| Crystal | Space group | Theory | Result | experiment |
|---|---|---|---|---|
| Mo3As5 | C2/m | r²SCAN+rVV10 | ρ 8.07 g/cm^3; signed distance to the hull of all other phases (positive above) 8 meV atom⁻¹; cohesive energy (E_coh) 4.47 eV/atom; total DOS at the Fermi energy 0.31 per eV per atom | - |
| In2GdO4 | C2/m | DFT (r2SCAN) | ρ 7.55 g/cm^3; signed distance to the hull of all other phases (positive above) 128 meV atom⁻¹; cohesive energy (E_coh) 5.19 eV/atom | - |
| indium sulphide (In2S3) | P-31m | r²SCAN+rVV10 | ρ 4.33 g/cm^3; cohesive energy (E_coh) 3.62 eV/atom | In2S3 (I41/amd): cohesive energy = 3.45 eV per atom (heats of formation); In2S3 (β, I41/amd): density = 4.63 g/cm³ (300 K) |
| Sn8Ti3 | Pmmm | DFT (r2SCAN) | ρ 7.00 g/cm^3; cohesive energy (E_coh) 3.83 eV/atom; total DOS at the Fermi energy 0.27 per eV per atom | - |
| HfGdLiO4 | Pnnm | DFT (r2SCAN) | ρ 7.68 g/cm^3; signed distance to the hull of all other phases (positive above) 6 meV atom⁻¹; cohesive energy (E_coh) 6.77 eV/atom | - |
| AuAgSe2 | P4_2/mmc | DFT (r2SCAN) | ρ 7.58 g/cm^3; signed distance to the hull of all other phases (positive above) 79 meV atom⁻¹; cohesive energy (E_coh) 2.89 eV/atom; total DOS at the Fermi energy 0.36 per eV per atom | - |
| RuLu2O5 | P6_3/mmc | DFT (r2SCAN) | ρ 8.64 g/cm^3; signed distance to the hull of all other phases (positive above) 185 meV atom⁻¹; cohesive energy (E_coh) 6.33 eV/atom | - |
| Zn3NiTe5 | Cmc21 | r²SCAN+rVV10 | ρ 6.33 g/cm^3; signed distance to the hull of all other phases (positive above) 193 meV atom⁻¹; cohesive energy (E_coh) 2.74 eV/atom; total DOS at the Fermi energy 0.38 per eV per atom | - |